First-principles data

We ran r2SCAN + Landauer transport on the CsCl-type NiAl(110) / about 10 Å of melt-quenched Ti3SiN4 / CsCl-type NiAl(110) junction (averaged over 3 small configurations, listed bottom upward, close-packed rows parallel) (remark: this method missed its lab check on sharp joins of pure metals; a learned potential made the glass; it has moments that may be an artifact) and found that its area-specific resistance is 6.24 fΩ m².
When the initial uptake of tricarbonyl(cycloheptatriene)molybdenum after the inhibitor butylphosphonic acid (100 Pa; a full layer wherever it stays) on clean molybdenum (110) versus OH-terminated amorphous SiO₂ (4.1 OH/nm²) (P_prec = 10 Pa) is calculated with transition-state theory on optB88-vdW//r2SCAN+rVV10 (no better than guessing on published processes) (remark: r2SCAN+rVV10 missed its lab check on sticking probabilities; first steps on ideal surfaces, not a film's selectivity; one patch of a glass that a learned potential made; the slab has a lower form; this approach missed its lab check on selectivity; uptake on Mo(110) is rough; uptake on SiO2 is rough), the log10 of the uptake rate ratio of Mo(110) to SiO₂ at 150 °C is -52.4 and the log10 of the uptake rate ratio of Mo(110) to SiO₂ at 250 °C is -43.3.
We ran r2SCAN+rVV10//rev-vdW-DF2 on CH on Ru(0001) with 3.9 preadsorbed N atoms per nm² (supercell area of 1.02 nm²) (remark: the same calculation in rev-vdW-DF2 missed its lab check on clean surfaces; the search may have missed a lower arrangement of the layer) and found that its ΔE_form (ref. CH₄(g) and H₂(g)) is 1.08 eV and its weakening of adsorption relative to the clean surface (positive if weaker) is 0.64 eV.
When V_Al-V_Ca divacancy in Al₂Ca (space group Fd-3m) is calculated with DFT (r2SCAN) (remark: not checked against measurements), the Eb (positive if bound) for Al vacancy and Ca vacancy is 0.24 eV.
We ran HSE06-D3(BJ) on r2SCAN+rVV10 geometries on a single neon atom on an unsupported h-BN monolayer missing one nitrogen atom (transition state for passage through the defect, whose two faces differ after relaxation, one taken as the upper) and found that its net spin moment is 1 Bohr magnetons and its computed Γ-point energy gap Eg in a supercell with 71 sheet atoms is 3.01 eV.
We ran DFT-LDA on P21/c ZrO₂ with 6.25% of the cations replaced by Gd, charge-balanced by O vacancies at 1.56% site concentration (in-plane lattice fixed to the polar phase's (001) plane at -2% biaxial strain, most stable orientation of this phase, one Zr₃₀Gd₂O₆₃ special quasirandom structure) (remark: not checked against measurements; 4f levels left out) and found that its computed band-gap energy (counting any defect levels) is 3.63 eV.
When the gas-phase dissociation Se(iPr)Cl → SeCl + iPr is calculated with B2GP-PLYP-D3(BJ)//ωB97X-D3(BJ) (remark: not checked against measurements), the bond dissociation energy D_0 is 2.52 eV.
We ran DD-PBE0 on HSE06 geometries on the point defect N_O in α-quartz germanium(IV) oxide (charge +1, spin 1, about C1 symmetry, nucleus: Ge with 3 O at 1.71 to 1.72 Å and 1 N at 1.95 Å, 1.95 Å from the atom with the most spin) (remark: a lower, rearranged state exists; the isotropic part lacks core polarization) and found that its isotropic hyperfine coupling A_iso of the ⁷³Ge nucleus is 8.12 MHz and its ⁷³Ge dipolar hyperfine constant T (A∥ = a_iso + 2T) is 0.27 MHz.
When the polar dissociation of an isolated ClO₃ molecule to ClO₂⁺ and O⁻ by electron impact is calculated with B2GP-PLYP-D3(BJ)//ωB97X-D3(BJ) (remark: not checked against measurements), the thermochemical reaction threshold ΔE(0 K) is 10.46 eV.
We ran ωB97M-V/C-PCM//B3LYP-D4 on attack by H₂O₂, with retention of its O–O bond, that ruptures the In–O bond of an In(OH)₂(H₂O)-OIn(OH)₂(H₂O) cluster representing In₂O₃ in aqueous medium (3 extra explicit H2O, [etchant] = 1 M, incoming ligand coordinates to the metal first) (remark: this method missed its lab check; the metal has fewer neighbors than in many solids, so may react far more easily than its film; the metal may hold too few waters; ωB97M-V's barriers on metals are below measured ones; forms with a further bridge, which can be much lower, were left out) and found that its Gibbs free energy of activation ΔG‡ at 25 °C for the greatest climb from the reactants or any previously reached minimum is 48.7 kJ mol⁻¹ and its log10 of the per-bond transition state theory rate in s⁻¹ at 25 °C in 1 M etchant is 4.3.
We ran DFT (r2SCAN) on substitutional Al on the Si site at the Si-core 90° Shockley partial in the basal plane of SiC (carborundum) (space group P6₃mc) (4H polytype, Burgers vector 1/3⟨1-100⟩, line along ⟨11-20⟩, glide plane (0001), core structure: glide set, with the double-period reconstruction, one defect per 12.3 Å of line) (remark: this method missed its lab check in Si) and found that its defect–dislocation binding energy for q = -1, positive for attraction is 0.57 eV.
When a C atom (in C2H6N; bonded to 3 H and N; one of 2 alike) of the adsorbed product of the step Hf(NMe2)4 → Hf(NMe2)3* + NMe2* on clean Mo(110) (surface concentration Γ = 0.89 nm⁻²) is calculated with PBEsol ΔSCF on r2SCAN+rVV10 geometries (remark: not checked against measurements; the product may have lower forms), the binding-energy shift ΔEB of the C 1s level from that of C bound to 3 H and N in gaseous Hf[N(CH3)2]4 after addition of the adsorbate-free surface's work function φ is -0.87 eV.